First-principles data

a (11-20)-oriented YAlCO surface (R-3m) (film thickness 3.4 Å) was studied in HSE06 hybrid DFT, where its calculated minimum direct band gap equals 2.010 eV.
IrRh5Pt2Al8 (Fmmm) was studied in r2SCAN meta-GGA, where its mean density of states in a window of roughly ±0.4 eV centred on EF equals 0.283 states/eV per atom and its mixing energy relative to Rh3PtAl4 and Ir3PtAl4 in the Pmmm structure equals -3.170 meV atom⁻¹.
MgCd2Hg4Te7 (P1) was studied in r2SCAN meta-GGA, where its unit cell dimension a equals 4.642 angstrom, its length of lattice vector b equals 10.34 angstrom and its cell length c equals 11.35 angstrom.
The (10-10) surface of LuIrSn (P-62m) (12.9 Å film) was studied in GGA-PBEsol, where its electron work function equals 3.84 eV.
Within r2SCAN meta-GGA, SrCaHfBiO6 (Cm) (remark: doubtful: the cell and its end members may not have kept one structure) is found to have a mixing energy relative to Ca2HfBiO6 and Sr2HfBiO6 in the C2/m structure of 3.960 meV atom⁻¹.
Within PET-MAD-S 1.6 (machine-learned potential), LaY3Sc4Pt8 (I4/mmm) is found to have an arithmetic mean of the Voigt and Reuss shear moduli of 30.21 GPa, a VRH Young's modulus of 82.62 GPa, a max. Γ phonon freq. (computed cell) of 247.3 cm-1, a mixing energy relative to YScPt2 and LaScPt2 in the P4/mmm structure of 9.753 meV atom⁻¹, a Poisson's ratio (Hill) of 0.367 and a longitudinal sound speed in the polycrystalline material of 3.573 km s⁻¹.
The (11-20) surface of CaZn2Bi2 (P-3m1) (9.1 Å film) was studied in r2SCAN meta-GGA, where its electron affinity χ equals 3.17 eV.
Within GGA-PBEsol, the (11-20) surface of HgZn4STe4 (R3m) (6.4 Å film) is found to have an ionization energy of 5.31 eV.
Within r2SCAN+SOC, SrPt2ZnIn (I-4m2) is found to have a mean density of states in a window of roughly ±0.4 eV centred on EF of 0.415 states/eV per atom.
Within AM05, Sr2Sn2Se3S (Cm) (remark: doubtful: it includes the strain energy of another functional's geometry) is found to have a mixing energy relative to SrSnS2 and SrSnSe2 in the Cm structure of -2.060 meV atom⁻¹.
The H_O defect (5-fold site) in YAlO3 (Pnma) (with 4.17% hydrogen) was studied in HSE06 hybrid DFT, where its unit cell dimension a equals 5.291 angstrom, its length of lattice vector b equals 7.345 angstrom, its cell length c equals 5.229 angstrom, its avg. dopant–NN distance (2 neighbors) equals 1.998 angstrom and its relative change in mean atomic volume equals 0.287 %.
Within rMS-RPBEl, Mg2YPd4Sn (R-3m) is found to have a mean density of states in a window of roughly ±0.4 eV centred on EF of 0.332 states/eV per atom.
AgF2H (R-3m) was studied in r2SCAN meta-GGA, where its E_f equals -1.41 eV atom⁻¹.
Within GGA-PBEsol, the neutral V_C defect (site 3 of 4) in Zr3Ta5C8 (C2/m) (48 atoms per supercell, pure elements as reference) is found to have a formation energy E_f of 0.44 eV.
Within GGA-PBEsol, Au4Al3 (Fmmm) is found to have a unit cell dimension a of 4.879 angstrom, a length of lattice vector b of 4.882 angstrom, a cell length c of 19.05 angstrom, a mass per unit volume of 12.72 g cm⁻³, a mean nearest-neighbour distance of 2.627 angstrom and an avg. distance from Au to its 10 NNs of 2.799 angstrom.
Within r2SCAN meta-GGA, a (100)-oriented Zn2CdTe3 surface (Cmc21) (film thickness 6.6 Å) is found to have an electron affinity χ of 3.35 eV.
a (100)-oriented MnFe2Ni surface (I4/mmm) (film thickness 5.2 Å) was studied in GGA-PBEsol (remark: doubtful), where its mean density of states in a window of roughly ±0.2 eV centred on EF equals 1.356 states/eV per atom, its near-EF spin polarization equals -36.64 % and its maximum local spin moment equals 3.212 Bohr magnetons.
a (11-20)-oriented Ti4C2SbP surface (P-6m2) (film thickness 6.3 Å) was studied in HSE06 hybrid DFT, where its calculated bandgap energy equals 0.00 eV.
Within WC, the (11-20) surface of NbMoN (P3m1) (7.7 Å film) (remark: doubtful: it includes the strain energy of another functional's geometry) is found to have a specific surface energy of 2.65 J/m2.
The neutral V_Bi defect in Na3Ba3PBi2 (P31m) (27 atoms per supercell) was studied in HSE06 hybrid DFT (remark: doubtful: the moment doesn't fit the electron count, so bands are partly filled on this k-mesh), where its calculated width of the largest electronic gap close to EF equals 0.477 eV, its calculated E_LUMO − E_HOMO equals 0.000 eV, its net spin magnetic moment per cell equals 0.750 Bohr magnetons and its maximum local spin moment equals 0.043 Bohr magnetons.
Within r2SCAN meta-GGA, the neutral Ga_As defect (site 3 of 3) in In3GaP2As2 (P-4m2) (32 atoms per supercell) is found to have an average outward relaxation of the first-neighbor shell around the defect of 0.028 angstrom and a max. displacement of host atoms of 0.102 angstrom.
a (101)-oriented Zr4AuAs surface (P4/mcc) (film thickness 4.2 Å) was studied in r2SCAN+SOC, where its calculated bandgap energy equals 0.00 eV.
Within HSE06 hybrid DFT, a (100) slab of AgZn2GaS4 (approximately 11 Å in thickness, {110}-oriented in the parent tetragonal frame, tellurium in place of the outermost sulfur) is found to have an electron affinity χ of 3.98 eV.
a (100)-oriented SrAg2Bi2 surface (P4/nmm) (film thickness 4.7 Å) was studied in DFT-LDA (remark: doubtful: it includes the strain energy of another functional's geometry), where its specific surface energy equals 0.69 J/m2.